At the DFT (r2SCAN) level, Fe₅Si₃ (Cmmm, No. 65) shows a net magnetic moment μ of 0.00 μB/atom. Experimentally, Fe5Si3 (D8_8 (Mn5Si3 type), P63/mcm) has a saturation moment per atom of 0.606 μB (0 K).
According to DFT (r2SCAN), Lu₂(CN₂)₃ (lutetium carbodiimide) (C2/m, No. 12) has a ΔHf of -0.85 eV per atom.
According to r2SCAN+rVV10, TiCuCsTe₃ (Cmcm, No. 63) has a mass density of 5.75 g/cm^3, a decomposition energy ΔEd (compound minus competing phases) of 40 meV/atom, an atomisation energy per atom of 3.71 eV per atom and a DOS at the Fermi level of 0.10 per eV per atom.
According to the study of doping limits (r2SCAN, against HSE06's band edges), SnSi₉ (P2₁, No. 4) has a VBM-referenced Fermi energy at the hole-doping limit of -1.43 eV and an n-type pinning energy below the CBM of -0.99 eV.
According to DFT (r2SCAN), TlLiSiO₄ (Pnma, No. 62) has a ΔHf of -2.08 eV per atom.
According to DFT (r2SCAN), Ga₃Fe₁₉GeTe₄ (Pmm2, No. 25) (remark: 65% if the elements aren't told apart) has an area fraction of the dominant facet family in the Wulff shape of 33 %.
At the DFT (r2SCAN) level, CrSn6Ge6Te13 (P1) shows a max. atomic moment of 3.44 Bohr magnetons, a magnetisation μ0M of 0.00 T, an absolute value of the spin polarization at EF of 0.00 % and an E(lowest non-FM order) − E(FM) of -5 meV per magnetic atom.
According to hybrid DFT (HSE06), TaAuN₂ (P1̄, No. 2) has a calculated smallest valence-to-conduction band separation at the same k-point of 1.49 eV and a calculated band gap with SOC of 1.02 eV.
According to r2SCAN+rVV10, zinc metagermanate ilmenite has a calculated VBM–CBM gap of 3.22 eV.
At the DFT (r2SCAN) level, Ti3Co2BeO (Fd-3m) (remark: the magnetic order is undecided) shows a max. atomic moment of 0.74 Bohr magnetons, a magnetisation μ0M of 0.00 T, an absolute value of the spin polarization at EF of 0.00 % and an E(lowest non-FM order) − E(FM) of -3.1 meV per magnetic atom.
According to r2SCAN+rVV10, Co₈Ca₃NaKGe₈ (I4mm, No. 107) has a volume per atom of 17.2 Å³ per atom.
At the r2SCAN+rVV10 level, MgAg₂P₂S₆ (C2/c, No. 15) shows a mass density of 3.60 g/cm^3, a decomposition energy ΔEd (compound minus competing phases) of -8 meV/atom and an atomisation energy per atom of 3.63 eV per atom.
According to the study of adsorption in HSE06 (starting from r2SCAN+rVV10's structures), the (101̄) facet of Sc₃Ge₆SbTe₁₂ (P1̄, No. 2) (slab: large) has a ΔE_ads(CO) at the HSE06 level of -0.55 eV.
According to DFT (r2SCAN), CuPt₂Rh (P4/mmm, No. 123) has a net magnetic moment μ of 0.46 μB/atom.
According to DFT (r2SCAN), SnGe₃O₈ (Cmmm, No. 65) has a net magnetic moment μ of 0.00 μB/atom.
According to the study of a defect (r2SCAN, against HSE06's band edges, with one trapped carrier's self-interaction removed), Be at the Al position (Be_Al) in AlTlRbCsO₄ (I4̄, No. 82) has an impurity formation energy for a Fermi level at the center of the band gap of 1.31 eV.